Computed values

crystal & symmetry & case & theory & remark & result \\
\hline
CuNiF4 & Cmmm & -1.5% uniaxial strain along [100] & PET-OMat-S (machine-learned potential) & doubtful: it relaxed to a cell whose proportions differ from the given one's by over 8% & energy difference ΔE with respect to the unstrained lattice 1.230 meV per atom; uniaxial stress (tension positive) -2.273 GPa \\
GaAlO$_{3}$ & R3c, no. 161 & +1.5% biaxial strain in the (10-10) plane, other dimensions held & PET-OMAD-S (machine-learned potential) & - & energy difference ΔE with respect to the unstrained lattice 6.522 meV per atom; avg. in-plane stress (+ = tension) 7.309 GPa \\
Ba$_{2}$ZrPbO$_{6}$ & I4/m, no. 87 & +1.6% biaxial strain in the (001) plane & DFT (LDA) & - & energy difference ΔE with respect to the unstrained lattice 6.007 meV per atom; avg. in-plane stress (+ = tension) 4.167 GPa \\
ordered SnSe$_{0.4}$Te$_{0.6}$ & R-3m, no. 166 & +1.2% uniaxial strain along [0001] & DFT-PBEsol & - & energy difference ΔE with respect to the unstrained lattice 0.526 meV per atom; uniaxial stress (tension positive) 0.453 GPa \\
Ti$_{2}$NbGe$_{6}$ & C222, no. 21 & -2% biaxial strain in the (010) plane & TPSS & doubtful & energy difference ΔE with respect to the unstrained lattice 14.62 meV per atom \\
BN & P-6m2 & -2.4% biaxial strain in the (0001) plane, other dimensions held & r²SCAN+rVV10 & - & energy difference ΔE with respect to the unstrained lattice 38.75 meV per atom; avg. in-plane stress (+ = tension) -30.80 GPa \\
LuScTa2O8 & Cm & -1% uniaxial strain along [100] & PW91 & - & energy difference ΔE with respect to the unstrained lattice 0.880 meV per atom; uniaxial stress (tension positive) -1.747 GPa \\
LuGaAl$_{2}$O$_{6}$ & R3, no. 146 & -1.2% biaxial strain in the (10-10) plane & CHGNet 0.3.0 (machine-learned potential) & - & energy difference ΔE with respect to the unstrained lattice 2.557 meV per atom; avg. in-plane stress (+ = tension) -3.340 GPa \\
alpha-CsCl & Pm-3m, no. 221 & -1.5% biaxial strain in the (111) plane & DFT-PBE & - & energy difference ΔE with respect to the unstrained lattice 1.252 meV per atom; avg. in-plane stress (+ = tension) -0.310 GPa \\
ordered W$_{0.25}$Mo$_{0.75}$N & P6$_{3}$mc, no. 186 & -1% biaxial strain in the (0001) plane & PET-MAD-S 1.6 (machine-learned potential) & - & energy difference ΔE with respect to the unstrained lattice 2.889 meV per atom; avg. in-plane stress (+ = tension) -4.713 GPa \\
Ga2TeSe & P-6m2 & +0.8% uniaxial strain along [1-100] & PBEsol+D3(BJ) & - & energy difference ΔE with respect to the unstrained lattice 0.360 meV per atom; uniaxial stress (tension positive) 0.622 GPa \\
PtNi$_{5}$ & P2/m, no. 10 & +1.5% uniaxial strain along [010] & MACE-MPA-0 (machine-learned potential) & - & energy difference ΔE with respect to the unstrained lattice 1.955 meV per atom; uniaxial stress (tension positive) 3.405 GPa \\
LiBaAs & P-6m2, no. 187 & +2.4% biaxial strain in the (0001) plane & SevenNet-l3i5 (machine-learned potential) & - & energy difference ΔE with respect to the unstrained lattice 7.282 meV per atom; avg. in-plane stress (+ = tension) 1.668 GPa \\
Zr$_{4}$CoAu & I422, no. 97 & +1.2% shear strain between [100] and [001] & PET-MAD-S 1.6 (machine-learned potential) & - & energy difference ΔE with respect to the unstrained lattice 0.319 meV per atom; shear stress σ$_{s}$ 0.441 GPa \\
BaTl$_{2}$ & P6$_{3}$/mmc, no. 194 & +1% biaxial strain in the (0001) plane & DFT (LDA) & - & energy difference ΔE with respect to the unstrained lattice 1.789 meV per atom; avg. in-plane stress (+ = tension) 0.872 GPa \\
KNbO3 & Pm-3m & +2.25% biaxial strain in the (001) plane, other dimensions held & PET-OMAD-S (machine-learned potential) & - & energy difference ΔE with respect to the unstrained lattice 17.34 meV per atom; avg. in-plane stress (+ = tension) 9.178 GPa \\